Calculated properties

r²SCAN+rVV10 predicts that SnMgCaS4 (space group Pmc21) has a mass per unit volume of 3.61 g cm⁻³, a signed distance to the hull of all other phases (positive above) of 28 meV per atom and an atomisation energy per atom of 4.20 eV/atom.